Calculated properties

reaction Ru(CH2CHCH2)2(cod)* → Ru(CH2CHCH2)(CH2CHCH)(cod)* + H* on Ru(0001) precovered with 7.5 CO per nm², 1.59 nm² cell, cod: 1,5-cyclooctadiene | harmonic transition-state theory on optB88-vdW//rev-vdW-DF2 (remark: the same calculation in rev-vdW-DF2 missed its lab check on clean surfaces' barriers; any barrier to entering the layer is left out; may be too fast, as any rise to the separated fragments isn't counted) | log10 of the reactive sticking coefficient at 300 °C, neglecting site blocking by the layer 0.0
Ir(CH2CHCH2)(CO)3* dissociation to Ir(CH2CHCH)(CO)3* + H* on CH2CHCH2/Ir(111) with 3.1 CH2CHCH2 species/nm², supercell area of 1.61 nm² | harmonic transition-state theory on optB88-vdW//rev-vdW-DF2 (remark: the same calculation in rev-vdW-DF2 missed its lab check on clean surfaces' barriers; the barrier may be far too high, as the path may not begin at the reactant's lowest pose; may be too fast, as any rise to the separated fragments isn't counted) | log10 of the reactive sticking coefficient at 300 °C, neglecting site blocking by the layer 0.0
reaction Rh(EtCp)(chd)* → Rh(chd)* + (EtCp)* on Rh(111) precovered with 7.6 CO per nm², 1.57 nm² cell, chd: 1,3-cyclohexadiene | harmonic transition-state theory on r2SCAN+rVV10//rev-vdW-DF2 (remark: the same calculation in rev-vdW-DF2 missed its lab check on clean surfaces' barriers; a lower path may have been missed; any barrier to entering the layer is left out; DFT didn't follow the whole path; the slab's lower magnetic state isn't used; may be too fast, as any rise to the separated fragments isn't counted) | log10 of the reactive sticking coefficient at 300 °C, neglecting site blocking by the layer 0.0
CH3CH(CH3)OH* dissociation to CH3CH(CH3)O* + H* on CH2CHCH2/Mo(110) with 2.7 CH2CHCH2 species/nm², supercell area of 1.12 nm² | harmonic transition-state theory on optB88-vdW//rev-vdW-DF2 (remark: the same calculation in rev-vdW-DF2 missed its lab check on clean surfaces' barriers; the barrier may be too high, as the path starts above the reactants' lowest state; any barrier to entering the layer is left out; may be too fast, as any rise to the separated fragments isn't counted) | log10 of the reactive sticking coefficient at 300 °C, neglecting site blocking by the layer -0.3
splitting of surface-bound SiH2I2 into adsorbed SiHI2 and one hydrogen adatom on the silicon-terminated (110) face of Mo3Si precovered with 5.9 iodine atoms per square nanometer, supercell area of 1.35 nm² | harmonic transition-state theory on RPBE//rev-vdW-DF2 (remark: the layer rearranges into a higher form than its reference, and a lower one may exist; any barrier to entering the layer is left out) | log10 of the reactive sticking coefficient at 300 °C, neglecting site blocking by the layer -24.9
bond scission SiHCl3* → SiHCl2* + Cl* on Ru/Si-terminated CsCl-structure RuSi(110) bearing 16.5 Ru per nm², supercell area of 0.97 nm² | harmonic transition-state theory on RPBE//rev-vdW-DF2 (remark: the program warned about an electronic state; the saddle is mainly another motion than the bond's breaking; further bonds break past the saddle) | log10 of the probability of reaction per surface impingement from the gas at 300 °C -9.3
the reaction Si3H8* → SiH3SiH2SiH2* + H* on Si-terminated tetragonal WSi2(112) precovered with 9.6 CO per nm², 1.24 nm² cell | harmonic transition-state theory on rev-vdW-DF2 (remark: this method missed its lab check on clean surfaces' barriers; the layer has a lower arrangement that the search missed; the surface itself rearranges; counts from the reactant's rearranged layer; the top may be too high, as its layer is in a higher form than the reactant's; the search may have missed a lower arrangement of the layer; may include a further rebuilding of the surface; the layer is metastable; only an estimate, as no saddle converged) | log10 of the reactive sticking coefficient at 300 °C, neglecting site blocking by the layer -13.5
reaction AlH(CH3)2* → AlH(CH3)* + CH3* on Al-terminated θ-CuAl2(001) precovered with 3.8 (Cp) per nm², supercell area of 1.83 nm² | harmonic transition-state theory on optB88-vdW//rev-vdW-DF2 (remark: the same calculation in rev-vdW-DF2 missed its lab check on clean surfaces' barriers; the barrier may be far too high, as the path may not begin at the reactant's lowest pose; the saddle has no imaginary mode on a rigid slab; the surface itself rearranges; the layer rearranges into a higher form than its reference, and a lower one may exist; the search may have missed a lower arrangement of the layer) | log10 of the reactive sticking coefficient at 300 °C, neglecting site blocking by the layer -10.3
reaction MoH2Cp2* → MoHCp2* + H* on Si-terminated tetragonal MoSi2(112) precovered with 3.0 (Cp) per nm², supercell area of 1.65 nm² | harmonic transition-state theory on rev-vdW-DF2 (remark: this method missed its lab check on clean surfaces' barriers; the search may have missed a lower arrangement of the layer; any barrier to entering the layer is left out; may be too fast, as any rise to the separated fragments isn't counted) | log10 of the reactive sticking coefficient at 300 °C, neglecting site blocking by the layer -3.6
dissociation of adsorbed SiH4 into SiH3* and H* on Si-terminated NbSi2(10-12) bearing 7.8 CH3 per nm², supercell area of 1.53 nm² | harmonic transition-state theory on RPBE//rev-vdW-DF2 (remark: the surface itself rearranges; the layer rearranges into a higher form than its reference, and a lower one may exist; may include a further rebuilding of the surface; any barrier to entering the layer is left out) | log10 of the reactive sticking coefficient at 300 °C, neglecting site blocking by the layer -8.9
reaction Ni(CH2CHCH2)(Cp)* → Ni(Cp)* + CH2CHCH2* on Al/Ni-terminated NiAl(110) precovered with 22.4 Ni per nm², supercell area of 0.94 nm² | harmonic transition-state theory on rev-vdW-DF2 (remark: this method missed its lab check on clean surfaces' barriers; the surface itself rearranges; the layer rearranges into a higher form than its reference, and a lower one may exist; only an estimate, as no saddle converged; may be too fast, as any rise to the separated fragments isn't counted) | log10 of the probability of reaction per surface impingement from the gas at 300 °C 0.0
splitting of surface-bound SiH2I2 into adsorbed SiH2I and one iodine adatom on the silicon-terminated (10-12) face of TaSi2 precovered with 9.2 chlorine atoms per square nanometer, supercell area of 1.53 nm² | harmonic transition-state theory on optB88-vdW//rev-vdW-DF2 (remark: the same calculation in rev-vdW-DF2 missed its lab check on clean surfaces' barriers; the layer has a lower arrangement that the search missed; the barrier may be too high, as the path starts above the reactants' lowest state; the surface itself rearranges; counts from the reactant's rearranged layer; the top may be too high, as its layer is in a higher form than the reactant's; may include a further rebuilding of the surface; the layer is metastable; DFT didn't follow the whole path) | log10 of the reactive sticking coefficient at 300 °C, neglecting site blocking by the layer -23.2
decomposition of Co(CH2CHCH2)(CO)3* to Co(CH2CHCH)(CO)3* + H* on Co/Si-terminated CoSi(100) preloaded with 15.4 H/nm², supercell area of 1.56 nm² | harmonic transition-state theory on optB88-vdW//rev-vdW-DF2 (remark: the same calculation in rev-vdW-DF2 missed its lab check on clean surfaces' barriers; may be too fast, as any rise to the separated fragments isn't counted) | log10 of the reactive sticking coefficient at 300 °C, neglecting site blocking by the layer -6.0
reaction Ti(CH3)2Cp2* → Ti(CH2)(CH3)Cp2* + H* on Si-terminated C54-TiSi2(111) precovered with 5.5 I per nm², supercell area of 1.82 nm² | harmonic transition-state theory on r2SCAN+rVV10//rev-vdW-DF2 (remark: the same calculation in rev-vdW-DF2 missed its lab check on clean surfaces' barriers; the layer rearranges into a higher form than its reference, and a lower one may exist; may be too fast, as any rise to the separated fragments isn't counted) | log10 of the reactive sticking coefficient at 300 °C, neglecting site blocking by the layer -11.0